Calculated properties

With r²SCAN, we obtain for a neutral Fe vacancy (VFe) in iron indium sulfide (FeIn2S4) (space group I-42m) (35 atoms per supercell) a total spin magnetic moment of the cell of 18 μ_B and a maximum atom-resolved spin moment of 3.587 μ_B.